{"compound": "FeCoPt2", "space_group": "I4/mmm", "method": "DFT (r2SCAN)", "net spin moment [μB per atom]": 1.47}